Relaxed structures from a DFT study of Ru(chd)(CO)3 adsorbed on Ru(10-15) precovered with 5.9 CO per nm²

They can include metastable forms and reference structures, such as a clean host or a free molecule. Learned potentials proposed many of the starting structures, and made any amorphous part.

A slab (C19H8O13Ru101), relaxed in rev-vdW-DF2 with the first 50 atoms held:
141
Lattice="14.2115 0 0 -6.4626 11.9131 0 0 0 27.5" pbc="T T F"
Ru 7.378 0.919 6
Ru 6.086 3.301 6
Ru 4.793 5.684 6
Ru 3.501 8.067 6
Ru 2.208 10.449 6
Ru 0.273 0.148 6.134
Ru -1.02 2.53 6.134
Ru -2.312 4.913 6.134
Ru -3.605 7.296 6.134
Ru -4.897 9.678 6.134
Ru 4.793 1.058 6.803
Ru 3.501 3.441 6.803
Ru 2.208 5.824 6.803
Ru 0.916 8.206 6.803
Ru -0.377 10.589 6.803
Ru 11.899 0.287 6.937
Ru 10.607 2.67 6.937
Ru 9.314 5.053 6.937
Ru 8.022 7.435 6.937
Ru 6.729 9.818 6.937
Ru 2.208 1.198 7.607
Ru 0.916 3.581 7.607
Ru -0.377 5.963 7.607
Ru -1.669 8.346 7.607
Ru -2.962 10.729 7.607
Ru 9.314 0.427 7.741
Ru 8.022 2.81 7.741
Ru 6.729 5.192 7.741
Ru 5.437 7.575 7.741
Ru 4.144 9.957 7.741
Ru -0.377 1.338 8.41
Ru -1.669 3.72 8.41
Ru -2.962 6.103 8.41
Ru -4.254 8.485 8.41
Ru -5.547 10.868 8.41
Ru 6.729 0.567 8.544
Ru 5.437 2.949 8.544
Ru 4.144 5.332 8.544
Ru 2.852 7.714 8.544
Ru 1.559 10.097 8.544
Ru 11.25 1.477 9.214
Ru 9.957 3.86 9.214
Ru 8.665 6.242 9.214
Ru 7.372 8.625 9.214
Ru 6.08 11.008 9.214
Ru 4.144 0.706 9.348
Ru 2.852 3.089 9.348
Ru 1.559 5.471 9.348
Ru 0.267 7.854 9.348
Ru -1.026 10.237 9.348
Ru 8.663 1.61 10.022
Ru 7.379 3.996 10.018
Ru 6.086 6.391 10.029
Ru 4.79 8.76 10.025
Ru 3.51 11.17 10.027
Ru 1.558 0.842 10.132
Ru 0.256 3.216 10.122
Ru -1.02 5.613 10.132
Ru -2.314 7.985 10.121
Ru -3.615 10.372 10.122
Ru 6.073 1.75 10.779
Ru 4.782 4.118 10.759
Ru 3.479 6.52 10.756
Ru 2.201 8.916 10.791
Ru 0.899 11.285 10.779
Ru 13.156 0.968 10.943
Ru 10.587 5.749 10.915
Ru 8.014 10.514 10.918
Ru 11.889 3.36 10.951
Ru 9.287 8.129 10.969
Ru 3.459 1.881 11.607
Ru 2.151 4.248 11.561
Ru 0.873 6.644 11.608
Ru -0.423 9.025 11.612
Ru -1.718 11.414 11.572
Ru 10.549 1.119 11.822
Ru 9.277 3.494 11.782
Ru 7.95 5.867 11.75
Ru 6.719 8.261 11.781
Ru 5.431 10.659 11.756
Ru -0.351 4.426 12.32
Ru -1.7 6.807 12.344
Ru -2.981 9.159 12.336
Ru -4.229 11.564 12.323
Ru 0.927 2.045 12.356
Ru 7.913 1.245 12.513
Ru 6.652 3.597 12.48
Ru 4.046 8.351 12.527
Ru 2.795 10.767 12.492
Ru 5.37 5.983 12.554
Ru 11.332 4.599 13.123
Ru 10.042 7.002 13.143
Ru 8.797 9.377 13.234
Ru 7.523 11.728 13.229
Ru 12.566 2.244 13.269
Ru 4.082 3.731 13.34
Ru 2.762 6.152 13.318
C 5.736 9.361 13.335
Ru 0.225 10.9 13.326
Ru 5.386 1.4 13.352
Ru 1.546 8.553 13.357
C 9.346 4.407 13.591
C 10.27 0.79 13.805
O 8.616 5.432 13.906
O 3.688 11.589 14.334
C -0.048 1.537 14.389
C 5.817 6.156 14.398
O 5.664 9.291 14.535
Ru 10.057 2.699 14.582
C 2.919 4.671 14.751
C 9.114 8.186 14.757
C 1.213 9.956 14.85
C -0.858 11.878 14.784
C 4.947 2.698 14.885
C 12.079 3.336 14.914
C 2.549 7.496 14.851
C 8.102 10.77 14.864
O 0.556 1.862 15.358
O 6.093 6.251 15.514
H 7.442 3.332 15.608
H 8.187 0.865 15.788
O -1.605 3.892 15.821
O 2.469 4.456 15.811
O 9.075 7.815 15.867
O -1.242 11.628 15.866
O 5.117 2.811 16.045
C 8.418 3.049 15.999
O 2.827 7.596 15.985
O 1.468 10.139 15.982
O 8.202 10.724 16.025
C 8.827 1.69 16.104
H 9.218 5.043 16.118
H 10.588 0.495 16.404
C 9.414 3.998 16.372
C 10.176 1.499 16.53
C 10.773 2.32 17.637
H 11.87 2.284 17.58
C 10.27 3.766 17.585
H 11.104 4.478 17.604
H 9.638 4.002 18.462
H 10.502 1.828 18.589

A slab (C19H8O13Ru101), relaxed in rev-vdW-DF2 with the first 50 atoms held:
141
Lattice="14.2115 0 0 -6.4626 11.9131 0 0 0 27.5" pbc="T T F"
Ru 7.378 0.919 6
Ru 6.086 3.301 6
Ru 4.793 5.684 6
Ru 3.501 8.067 6
Ru 2.208 10.449 6
Ru 0.273 0.148 6.134
Ru -1.02 2.53 6.134
Ru -2.312 4.913 6.134
Ru -3.605 7.296 6.134
Ru -4.897 9.678 6.134
Ru 4.793 1.058 6.803
Ru 3.501 3.441 6.803
Ru 2.208 5.824 6.803
Ru 0.916 8.206 6.803
Ru -0.377 10.589 6.803
Ru 11.899 0.287 6.937
Ru 10.607 2.67 6.937
Ru 9.314 5.053 6.937
Ru 8.022 7.435 6.937
Ru 6.729 9.818 6.937
Ru 2.208 1.198 7.607
Ru 0.916 3.581 7.607
Ru -0.377 5.963 7.607
Ru -1.669 8.346 7.607
Ru -2.962 10.729 7.607
Ru 9.314 0.427 7.741
Ru 8.022 2.81 7.741
Ru 6.729 5.192 7.741
Ru 5.437 7.575 7.741
Ru 4.144 9.957 7.741
Ru -0.377 1.338 8.41
Ru -1.669 3.72 8.41
Ru -2.962 6.103 8.41
Ru -4.254 8.485 8.41
Ru -5.547 10.868 8.41
Ru 6.729 0.567 8.544
Ru 5.437 2.949 8.544
Ru 4.144 5.332 8.544
Ru 2.852 7.714 8.544
Ru 1.559 10.097 8.544
Ru 11.25 1.477 9.214
Ru 9.957 3.86 9.214
Ru 8.665 6.242 9.214
Ru 7.372 8.625 9.214
Ru 6.08 11.008 9.214
Ru 4.144 0.706 9.348
Ru 2.852 3.089 9.348
Ru 1.559 5.471 9.348
Ru 0.267 7.854 9.348
Ru -1.026 10.237 9.348
Ru 8.657 1.614 10.006
Ru 7.378 3.993 10.008
Ru 6.076 6.392 10.006
Ru 4.794 8.77 10.01
Ru 3.481 11.156 10.008
Ru 1.564 0.844 10.117
Ru 0.262 3.228 10.125
Ru -1.026 5.609 10.128
Ru -2.321 7.998 10.115
Ru -3.607 10.375 10.141
Ru 6.067 1.762 10.758
Ru 4.801 4.129 10.796
Ru 3.478 6.515 10.799
Ru 2.219 8.921 10.769
Ru 0.902 11.278 10.797
Ru 13.152 0.973 10.892
Ru 11.888 3.367 10.928
Ru 10.57 5.733 10.905
Ru 9.293 8.117 10.918
Ru 8.002 10.518 10.932
Ru 3.471 1.879 11.63
Ru 2.172 4.245 11.593
Ru 0.871 6.651 11.587
Ru -0.405 9.031 11.637
Ru -1.701 11.392 11.604
Ru 10.59 1.125 11.694
Ru 9.296 3.493 11.702
Ru 7.987 5.878 11.71
Ru 6.713 8.275 11.684
Ru 5.407 10.661 11.701
Ru -3.036 9.177 12.346
Ru -4.254 11.548 12.332
Ru 0.876 2.007 12.442
Ru -0.377 4.424 12.374
Ru -1.725 6.798 12.439
Ru 6.707 3.675 12.461
Ru 5.418 5.97 12.454
Ru 4.163 8.442 12.491
Ru 2.818 10.783 12.463
Ru 7.996 1.252 12.574
Ru 12.509 2.163 13.205
Ru 11.222 4.544 13.2
Ru 9.879 6.938 13.192
Ru 8.701 9.342 13.183
Ru 7.356 11.685 13.203
Ru 5.365 1.444 13.348
Ru 4.184 3.842 13.264
Ru 2.883 6.161 13.338
Ru 1.586 8.572 13.26
Ru 0.237 10.869 13.327
C 1.295 2.085 14.293
C -1.632 7.135 14.305
C 12.284 0.507 14.428
C 8.501 1.52 14.384
C 9.743 5.172 14.438
C 1.364 5.626 14.404
C 8.509 7.722 14.509
C -1.399 11.78 14.47
O 0.388 4.939 14.566
C 3.739 7.575 14.617
O 4.772 8.224 14.692
C 11.835 3.308 14.768
C 7.852 10.503 14.763
C 5.017 2.638 14.853
C 1.174 9.179 15.084
O 11.631 0.138 15.33
O 1.56 2.154 15.418
O 9.091 4.842 15.354
O -1.54 7.333 15.445
O -1.955 11.243 15.358
O 8.794 1.664 15.492
O 7.877 7.461 15.461
O 0.765 10.243 15.517
Ru 2.014 7.398 15.573
O 11.854 3.341 15.941
O 7.822 10.424 15.931
O 4.921 2.968 15.982
H 2.533 4.752 16.79
H 4.769 5.85 16.829
C 2.65 5.79 17.114
H 2.985 9.513 17.24
H 5.023 8.118 17.307
C 2.898 8.429 17.36
C 1.48 6.481 17.511
H 0.503 5.994 17.552
C 4.028 6.188 17.57
C 1.601 7.902 17.635
C 4.14 7.703 17.813
H 0.731 8.532 17.827
H 4.254 5.618 18.49
H 4.273 7.918 18.889

A slab (C19H8O13Ru101), relaxed in rev-vdW-DF2 with the first 50 atoms held:
141
Lattice="14.2115 0 0 -6.4626 11.9131 0 0 0 27.5" pbc="T T F"
Ru 7.378 0.919 6
Ru 6.086 3.301 6
Ru 4.793 5.684 6
Ru 3.501 8.067 6
Ru 2.208 10.449 6
Ru 0.273 0.148 6.134
Ru -1.02 2.53 6.134
Ru -2.312 4.913 6.134
Ru -3.605 7.296 6.134
Ru -4.897 9.678 6.134
Ru 4.793 1.058 6.803
Ru 3.501 3.441 6.803
Ru 2.208 5.824 6.803
Ru 0.916 8.206 6.803
Ru -0.377 10.589 6.803
Ru 11.899 0.287 6.937
Ru 10.607 2.67 6.937
Ru 9.314 5.053 6.937
Ru 8.022 7.435 6.937
Ru 6.729 9.818 6.937
Ru 2.208 1.198 7.607
Ru 0.916 3.581 7.607
Ru -0.377 5.963 7.607
Ru -1.669 8.346 7.607
Ru -2.962 10.729 7.607
Ru 9.314 0.427 7.741
Ru 8.022 2.81 7.741
Ru 6.729 5.192 7.741
Ru 5.437 7.575 7.741
Ru 4.144 9.957 7.741
Ru -0.377 1.338 8.41
Ru -1.669 3.72 8.41
Ru -2.962 6.103 8.41
Ru -4.254 8.485 8.41
Ru -5.547 10.868 8.41
Ru 6.729 0.567 8.544
Ru 5.437 2.949 8.544
Ru 4.144 5.332 8.544
Ru 2.852 7.714 8.544
Ru 1.559 10.097 8.544
Ru 11.25 1.477 9.214
Ru 9.957 3.86 9.214
Ru 8.665 6.242 9.214
Ru 7.372 8.625 9.214
Ru 6.08 11.008 9.214
Ru 4.144 0.706 9.348
Ru 2.852 3.089 9.348
Ru 1.559 5.471 9.348
Ru 0.267 7.854 9.348
Ru -1.026 10.237 9.348
Ru 8.664 1.612 10.022
Ru 7.384 3.991 10.011
Ru 6.088 6.393 10.039
Ru 4.789 8.762 10.026
Ru 3.508 11.165 10.023
Ru 1.558 0.843 10.133
Ru 0.256 3.219 10.125
Ru -1.025 5.607 10.141
Ru -2.323 7.985 10.122
Ru -3.615 10.374 10.122
Ru 6.069 1.754 10.777
Ru 4.784 4.126 10.763
Ru 3.496 6.506 10.756
Ru 2.193 8.908 10.783
Ru 0.894 11.288 10.774
Ru 13.15 0.963 10.941
Ru 11.883 3.36 10.942
Ru 10.594 5.75 10.924
Ru 9.275 8.131 10.929
Ru 8.005 10.51 10.934
Ru 3.462 1.88 11.612
Ru 2.148 4.247 11.579
Ru 0.865 6.644 11.608
Ru -0.427 9.032 11.603
Ru -1.722 11.412 11.572
Ru 7.938 5.854 11.748
Ru 10.55 1.117 11.823
Ru 9.286 3.49 11.771
Ru 6.721 8.259 11.782
Ru 5.43 10.653 11.75
Ru 0.914 2.043 12.349
Ru -0.345 4.41 12.319
Ru -2.994 9.185 12.318
Ru -4.232 11.564 12.326
Ru -1.641 6.826 12.38
Ru 7.919 1.24 12.516
Ru 6.643 3.611 12.481
Ru 5.337 5.965 12.475
Ru 4.058 8.347 12.534
Ru 2.789 10.763 12.479
Ru 11.304 4.606 13.194
Ru 10.015 7.028 13.223
Ru 8.814 9.38 13.227
Ru 7.519 11.742 13.242
Ru 5.391 1.399 13.346
Ru 12.561 2.259 13.259
Ru 2.815 6.165 13.318
Ru 1.556 8.55 13.343
Ru 0.219 10.893 13.329
Ru 4.112 3.764 13.352
C 5.711 9.267 13.371
C 9.289 4.381 13.574
C 10.205 0.76 13.799
O 8.499 5.37 13.875
C -2.566 6.473 14.339
O 3.648 11.556 14.329
C -0.045 1.54 14.393
Ru 10.003 2.665 14.567
O 5.863 9.424 14.553
C 3.105 4.781 14.823
C 2.739 7.603 14.786
C 9.034 8.062 14.766
C -5.828 10.783 14.804
C -0.905 11.845 14.763
C 4.954 2.687 14.884
C 1.141 9.924 14.862
C 12.037 3.266 14.957
O 0.579 1.9 15.335
O -2.065 6.671 15.395
H 7.406 3.379 15.558
H 8.069 0.889 15.749
O -1.337 11.594 15.826
O -1.633 3.685 15.924
O 2.744 4.641 15.928
O 3.106 7.772 15.888
O 8.766 7.803 15.875
O -5.578 10.845 15.944
O 5.115 2.761 16.049
C 8.365 3.064 15.965
O 1.353 10.053 16.009
C 8.73 1.693 16.077
H 9.223 5.034 16.092
H 10.448 0.446 16.413
C 9.382 3.985 16.353
C 10.062 1.462 16.529
H 11.75 2.185 17.634
C 10.655 2.266 17.65
C 10.215 3.731 17.576
H 11.078 4.408 17.594
H 9.585 4.006 18.442
H 10.328 1.791 18.593

A slab (C19H8O13Ru101), relaxed in rev-vdW-DF2 with the first 50 atoms held:
141
Lattice="14.2115 0 0 -6.4626 11.9131 0 0 0 27.5" pbc="T T F"
Ru 7.378 0.919 6
Ru 6.086 3.301 6
Ru 4.793 5.684 6
Ru 3.501 8.067 6
Ru 2.208 10.449 6
Ru 0.273 0.148 6.134
Ru -1.02 2.53 6.134
Ru -2.312 4.913 6.134
Ru -3.605 7.296 6.134
Ru -4.897 9.678 6.134
Ru 4.793 1.058 6.803
Ru 3.501 3.441 6.803
Ru 2.208 5.824 6.803
Ru 0.916 8.206 6.803
Ru -0.377 10.589 6.803
Ru 11.899 0.287 6.937
Ru 10.607 2.67 6.937
Ru 9.314 5.053 6.937
Ru 8.022 7.435 6.937
Ru 6.729 9.818 6.937
Ru 2.208 1.198 7.607
Ru 0.916 3.581 7.607
Ru -0.377 5.963 7.607
Ru -1.669 8.346 7.607
Ru -2.962 10.729 7.607
Ru 9.314 0.427 7.741
Ru 8.022 2.81 7.741
Ru 6.729 5.192 7.741
Ru 5.437 7.575 7.741
Ru 4.144 9.957 7.741
Ru -0.377 1.338 8.41
Ru -1.669 3.72 8.41
Ru -2.962 6.103 8.41
Ru -4.254 8.485 8.41
Ru -5.547 10.868 8.41
Ru 6.729 0.567 8.544
Ru 5.437 2.949 8.544
Ru 4.144 5.332 8.544
Ru 2.852 7.714 8.544
Ru 1.559 10.097 8.544
Ru 11.25 1.477 9.214
Ru 9.957 3.86 9.214
Ru 8.665 6.242 9.214
Ru 7.372 8.625 9.214
Ru 6.08 11.008 9.214
Ru 4.144 0.706 9.348
Ru 2.852 3.089 9.348
Ru 1.559 5.471 9.348
Ru 0.267 7.854 9.348
Ru -1.026 10.237 9.348
Ru 8.669 1.611 10.022
Ru 7.358 3.988 10.015
Ru 6.062 6.371 10.01
Ru 4.777 8.76 9.995
Ru 3.493 11.153 10.009
Ru 1.559 0.856 10.134
Ru 0.258 3.232 10.14
Ru -1.018 5.615 10.13
Ru -2.325 8.002 10.139
Ru -3.599 10.368 10.156
Ru 6.072 1.762 10.781
Ru 4.782 4.143 10.766
Ru 3.488 6.527 10.778
Ru 2.194 8.901 10.788
Ru 0.901 11.276 10.77
Ru 13.184 0.968 10.92
Ru 10.587 5.744 10.931
Ru 8.016 10.501 10.904
Ru 11.878 3.37 10.965
Ru 9.311 8.124 10.966
Ru 3.464 1.894 11.595
Ru 2.168 4.252 11.599
Ru 0.879 6.649 11.621
Ru -0.414 9.029 11.595
Ru -1.69 11.415 11.617
Ru 9.316 3.47 11.716
Ru 7.973 5.903 11.717
Ru 6.709 8.256 11.679
Ru 5.422 10.645 11.677
Ru 10.555 1.084 11.793
Ru 0.893 2.054 12.335
Ru -0.416 4.427 12.34
Ru -1.675 6.762 12.351
Ru -4.305 11.597 12.355
Ru 7.965 1.222 12.481
Ru 5.355 5.984 12.477
Ru 4.157 8.41 12.521
Ru -3.002 9.201 12.521
Ru 2.781 10.764 12.466
Ru 6.734 3.658 12.586
Ru 12.573 2.208 13.166
C 8.455 4.58 13.232
Ru 11.255 4.59 13.162
Ru 9.964 6.932 13.216
Ru 8.588 9.287 13.191
Ru 7.334 11.684 13.176
Ru 5.479 1.423 13.326
Ru 2.843 6.19 13.319
Ru 0.286 10.96 13.33
Ru 4.134 3.772 13.366
Ru 1.595 8.561 13.356
C 6.439 9.686 13.388
C 10.898 1.054 13.81
O 5.537 9.222 14.14
O 9.262 4.902 14.187
C -3.61 10.456 14.219
C -2.575 7.456 14.39
O -3.555 11.668 14.428
O -1.466 6.956 14.576
C 6.773 0.57 14.715
C 8.426 7.936 14.702
O 10.487 0.681 14.849
C -1.754 3.271 14.765
C 2.969 4.72 14.755
C 2.732 7.62 14.802
C 4.714 2.575 14.887
C 0.958 9.765 14.869
C 13.834 0.306 14.997
Ru -3.837 8.767 15.188
O 7.623 7.33 15.331
O 7.214 0.837 15.774
O -1.759 3.778 15.817
O 2.472 4.544 15.805
O 3.109 7.764 15.905
O 4.617 2.398 16.044
O 0.908 9.767 16.045
O 13.881 0.545 16.13
H -1.219 8.901 16.416
H -1.892 11.311 16.478
C -2.224 9.206 16.713
H 8.393 10.142 16.799
H 2.367 0.016 16.854
C -4.764 9.887 16.931
C -3.096 8.172 17.16
C -2.375 10.626 17.191
H -2.769 7.137 17.277
C -4.472 8.532 17.263
C -3.852 11.001 17.388
H 8.968 7.788 17.466
H -1.801 10.729 18.13
H -4.073 11.195 18.453

A slab (C19H8O13Ru101), relaxed in rev-vdW-DF2 with the first 50 atoms held:
141
Lattice="14.2115 0 0 -6.4626 11.9131 0 0 0 27.5" pbc="T T F"
Ru 7.378 0.919 6
Ru 6.086 3.301 6
Ru 4.793 5.684 6
Ru 3.501 8.067 6
Ru 2.208 10.449 6
Ru 0.273 0.148 6.134
Ru -1.02 2.53 6.134
Ru -2.312 4.913 6.134
Ru -3.605 7.296 6.134
Ru -4.897 9.678 6.134
Ru 4.793 1.058 6.803
Ru 3.501 3.441 6.803
Ru 2.208 5.824 6.803
Ru 0.916 8.206 6.803
Ru -0.377 10.589 6.803
Ru 11.899 0.287 6.937
Ru 10.607 2.67 6.937
Ru 9.314 5.053 6.937
Ru 8.022 7.435 6.937
Ru 6.729 9.818 6.937
Ru 2.208 1.198 7.607
Ru 0.916 3.581 7.607
Ru -0.377 5.963 7.607
Ru -1.669 8.346 7.607
Ru -2.962 10.729 7.607
Ru 9.314 0.427 7.741
Ru 8.022 2.81 7.741
Ru 6.729 5.192 7.741
Ru 5.437 7.575 7.741
Ru 4.144 9.957 7.741
Ru -0.377 1.338 8.41
Ru -1.669 3.72 8.41
Ru -2.962 6.103 8.41
Ru -4.254 8.485 8.41
Ru -5.547 10.868 8.41
Ru 6.729 0.567 8.544
Ru 5.437 2.949 8.544
Ru 4.144 5.332 8.544
Ru 2.852 7.714 8.544
Ru 1.559 10.097 8.544
Ru 11.25 1.477 9.214
Ru 9.957 3.86 9.214
Ru 8.665 6.242 9.214
Ru 7.372 8.625 9.214
Ru 6.08 11.008 9.214
Ru 4.144 0.706 9.348
Ru 2.852 3.089 9.348
Ru 1.559 5.471 9.348
Ru 0.267 7.854 9.348
Ru -1.026 10.237 9.348
Ru 8.673 1.621 10.018
Ru 7.377 4.004 10.02
Ru 6.086 6.386 10.016
Ru 4.791 8.767 10.006
Ru 3.503 11.152 10.021
Ru 1.556 0.838 10.125
Ru 0.266 3.234 10.135
Ru -1.024 5.61 10.135
Ru -2.325 7.988 10.129
Ru -3.609 10.377 10.131
Ru 6.075 1.756 10.763
Ru 4.787 4.131 10.77
Ru 3.49 6.52 10.803
Ru 2.195 8.912 10.77
Ru 0.904 11.287 10.766
Ru 13.173 0.981 10.938
Ru 11.871 3.358 10.911
Ru 10.583 5.738 10.931
Ru 9.293 8.124 10.939
Ru 7.991 10.501 10.905
Ru 3.452 1.861 11.584
Ru 2.16 4.269 11.624
Ru 0.876 6.638 11.623
Ru -0.438 9.028 11.589
Ru -1.705 11.412 11.629
Ru 10.58 1.1 11.71
Ru 9.278 3.497 11.707
Ru 7.994 5.88 11.712
Ru 6.701 8.256 11.708
Ru 5.409 10.654 11.705
Ru 0.939 2.047 12.338
Ru -0.412 4.4 12.348
Ru -1.695 6.8 12.346
Ru -2.963 9.193 12.345
Ru -4.292 11.545 12.341
Ru 7.994 1.252 12.475
Ru 6.695 3.623 12.462
Ru 5.435 6.008 12.482
Ru 4.13 8.426 12.484
Ru 2.813 10.794 12.46
Ru 12.6 2.217 13.174
Ru 11.263 4.566 13.182
Ru 10.024 6.966 13.195
Ru 8.704 9.359 13.192
Ru 7.436 11.734 13.19
Ru 5.469 1.402 13.331
Ru 4.148 3.805 13.306
Ru 2.931 6.213 13.327
Ru 1.593 8.558 13.296
Ru 0.28 10.963 13.336
C 11.027 2.797 14.341
C 3.084 7.99 14.549
C 7.316 10.169 14.54
C 4.393 5.325 14.616
C 9.996 5.451 14.603
C 13.324 1.046 14.743
C 6.623 0.513 14.798
C 4.587 2.493 14.82
H 1.062 5.876 14.829
C 9.237 8.14 14.764
C 0.78 9.67 14.826
O 10.293 2.377 15.153
H 0.892 3.364 15.254
O 6.738 9.863 15.509
O 9.526 5.181 15.639
O 4.893 5.612 15.646
O 3.635 8.265 15.559
C 1.343 5.447 15.811
O 6.981 0.71 15.899
O 13.412 1.131 15.911
O 9.189 8.107 15.931
O 4.319 2.39 15.961
O 0.613 9.501 15.979
C 1.211 4.042 16.051
O -2.03 7.557 16.25
C -1.445 6.622 16.584
H 1.513 7.336 16.846
C 1.601 6.254 16.961
Ru -0.357 5.153 17.172
C -1.811 3.888 17.35
C 1.356 3.64 17.407
H 1.071 2.612 17.646
O 11.563 3.147 17.614
H 3.592 6.021 17.681
C 2.571 5.776 18.019
H 3.376 3.742 18.061
C 2.427 4.263 18.277
H 2.41 6.349 18.943
C -0.385 5.597 19.022
H 2.201 4.065 19.335
O -0.329 5.875 20.137

A slab (C19H8O13Ru101), relaxed in rev-vdW-DF2 with the first 50 atoms held:
141
Lattice="14.2115 0 0 -6.4626 11.9131 0 0 0 27.5" pbc="T T F"
Ru 7.378 0.919 6
Ru 6.086 3.301 6
Ru 4.793 5.684 6
Ru 3.501 8.067 6
Ru 2.208 10.449 6
Ru 0.273 0.148 6.134
Ru -1.02 2.53 6.134
Ru -2.312 4.913 6.134
Ru -3.605 7.296 6.134
Ru -4.897 9.678 6.134
Ru 4.793 1.058 6.803
Ru 3.501 3.441 6.803
Ru 2.208 5.824 6.803
Ru 0.916 8.206 6.803
Ru -0.377 10.589 6.803
Ru 11.899 0.287 6.937
Ru 10.607 2.67 6.937
Ru 9.314 5.053 6.937
Ru 8.022 7.435 6.937
Ru 6.729 9.818 6.937
Ru 2.208 1.198 7.607
Ru 0.916 3.581 7.607
Ru -0.377 5.963 7.607
Ru -1.669 8.346 7.607
Ru -2.962 10.729 7.607
Ru 9.314 0.427 7.741
Ru 8.022 2.81 7.741
Ru 6.729 5.192 7.741
Ru 5.437 7.575 7.741
Ru 4.144 9.957 7.741
Ru -0.377 1.338 8.41
Ru -1.669 3.72 8.41
Ru -2.962 6.103 8.41
Ru -4.254 8.485 8.41
Ru -5.547 10.868 8.41
Ru 6.729 0.567 8.544
Ru 5.437 2.949 8.544
Ru 4.144 5.332 8.544
Ru 2.852 7.714 8.544
Ru 1.559 10.097 8.544
Ru 11.25 1.477 9.214
Ru 9.957 3.86 9.214
Ru 8.665 6.242 9.214
Ru 7.372 8.625 9.214
Ru 6.08 11.008 9.214
Ru 4.144 0.706 9.348
Ru 2.852 3.089 9.348
Ru 1.559 5.471 9.348
Ru 0.267 7.854 9.348
Ru -1.026 10.237 9.348
Ru 8.661 1.607 10
Ru 7.356 3.985 9.998
Ru 6.071 6.388 10.002
Ru 4.783 8.752 10.007
Ru 3.492 11.149 10.018
Ru 1.56 0.843 10.149
Ru 0.266 3.219 10.14
Ru -1.023 5.613 10.137
Ru -2.318 8.004 10.136
Ru -3.615 10.385 10.134
Ru 6.056 1.751 10.797
Ru 4.792 4.134 10.792
Ru 3.482 6.526 10.796
Ru 2.206 8.905 10.784
Ru 0.917 11.256 10.759
Ru 13.166 0.994 10.941
Ru 11.881 3.373 10.948
Ru 10.591 5.759 10.914
Ru 8.002 10.485 10.914
Ru 9.289 8.137 10.959
Ru 3.495 1.877 11.638
Ru 2.132 4.254 11.601
Ru 0.869 6.639 11.638
Ru -0.427 9.033 11.636
Ru -1.693 11.415 11.616
Ru 10.595 1.138 11.691
Ru 9.304 3.48 11.68
Ru 8.017 5.91 11.681
Ru 6.726 8.264 11.699
Ru 5.334 10.601 11.773
Ru -0.4 4.368 12.332
Ru -3.023 9.193 12.34
Ru 0.88 2.05 12.352
Ru -1.753 6.781 12.382
Ru 5.42 6.003 12.503
Ru 4.139 8.361 12.517
Ru 2.785 10.786 12.473
Ru -4.221 11.556 12.46
Ru 8.003 1.213 12.557
Ru 6.715 3.655 12.571
Ru 7.248 11.698 13.127
Ru 12.591 2.236 13.152
Ru 4.137 3.764 13.233
Ru 11.171 4.549 13.182
Ru 9.926 6.946 13.156
Ru 8.657 9.349 13.217
Ru 5.493 1.422 13.311
C 9.016 4.828 13.317
Ru 0.246 10.949 13.323
Ru 2.875 6.106 13.377
Ru 1.599 8.573 13.357
C -0.087 7.663 13.612
C 5.466 10.961 13.796
O 8.119 4.467 14.14
C 3.056 0.129 14.247
C 4.517 7.003 14.195
C 8.726 1.442 14.301
O -0.929 7.216 14.389
C 5.416 3.215 14.634
O 4.086 0.607 14.701
C -0.408 0.826 14.826
O 4.879 10.815 14.818
H 8.143 6.85 14.928
H -3.345 7.039 14.941
H -2.929 9.359 14.937
C 11.51 4.289 15.031
C 2.223 5.338 14.988
C 8.753 7.765 14.956
Ru -5.165 11.585 15.03
O 5.064 7.264 15.223
C 2.079 8.777 15.187
H 6.88 8.828 15.207
C 0.096 11.131 15.199
O 13.15 1.731 15.308
C 7.967 8.936 15.279
O 9.152 1.582 15.365
C -4.085 7.647 15.576
O 5.832 3.233 15.736
C -3.399 8.992 15.874
O 1.813 4.89 15.974
O 11.657 4.215 16.177
O 2.361 8.881 16.301
C 8.458 9.882 16.268
O -0.027 11.206 16.348
C 1.644 0.91 16.429
H 10.056 6.999 16.47
C -4.354 10.018 16.463
H -2.561 8.829 16.569
H 7.744 10.277 16.995
O 1.874 1.688 17.245
H -4.012 10.506 17.377
